Crystal; Symmetry; Case; Method; Remark; Formation energy [eV]
Ca3F2Sn; Cmcm; neutral missing tin atom (VSn), 24-atom host supercell, chemical potentials taken from the elemental phases; AM05; doubtful: it includes the strain energy of another functional's geometry; 3.57
Ni2Yb; Fd-3m; neutral missing ytterbium atom (VYb), 24-atom cell, Ni-rich growth conditions; PBEsol; -; 0.97
MgCd3S2Se2; R3m; neutral Mg vacancy, 32-atom cell, from the pure elements; r2SCAN; -; 5.80
Hf2Pd; Fd-3m; neutral interstitial nitrogen (N_i), 24-atom cell, Hf-rich growth conditions; HSE06; doubtful: it includes the strain energy of another functional's geometry; -4.28